Calculated properties

Compound, Space group, System, Method, Remark, Result
tetragonal Hf3CN2, #139, -, r²SCAN, -, resistivity at 300 K 13.3 μΩ cm
tetragonal MgHg2MnTe4 (magnesium mercury manganese telluride), #115, -, PET-OMat-S (machine-learned potential), not the ground state, lowest optical phonon at the zone centre (negative if imaginary) 22.58 cm⁻¹
monoclinic Sn4Se3S3, #10, -, HSE, -, density of states within about 0.4 eV of the Fermi level 0.363 states/eV per atom
tetragonal HfPdNi2Ge2 (hafnium palladium nickel germanide), #99, +1% (001) biaxial strain, HISS+SOC, -, computed band gap 0.00 eV
hexagonal W3N (tungsten nitride), #182, -, GGA-PBEsol, -, density of states within about 0.2 eV of the Fermi level 0.526 states/eV per atom
Zn3MoO6, R3, -, AM05, -, computed band gap 1.77 eV
cubic Sc-Y-Ir compound ScYIr4, #216, -, HSE, -, formation energy -0.85 eV per atom
cubic Ni-Au-Sn compound Ni2AuSn, #225, -, AM05, -, formation energy -0.17 eV per atom
hexagonal Mg-Sc-Ga compound MgScGa, #194, -, HSE, -, computed band gap 0.00 eV
Sc2AsTe, P63/mmc, -3% biaxial strain in the (0001) plane, optB88-vdW, -, "density of states within about 0.2 eV of the Fermi level 0.542 states/eV per atom; energy relative to the unstrained cell 17.79 meV/atom; mean in-plane stress, positive in tension -4.305 GPa"
monoclinic CsKIn2O2 (cesium potassium indium oxide), #8, -, DSH, -, computed smallest direct gap 2.338 eV
monoclinic BiSbTe5, #8, -1% uniaxial deformation along [010], GW (G0W0@PBEsol), -, computed band gap 0.76 eV
orthorhombic ZrTiSi2O8, #71, -, GW (G0W0@PBE), -, computed smallest direct gap 3.070 eV
Li2MgThTe4, P2/m, -, CAM-B3LYP, -, elastic Debye temperature 182.6 K
tetragonal Mo-Rh-Ni compound Mo2RhNi, #139, -, HSE, doubtful: it includes the strain energy of another functional's geometry, formation energy -0.01 eV per atom
tetragonal Ta-Nb-Al compound TaNbAl, #107, -, RPA@r2SCAN, -, formation energy -0.16 eV per atom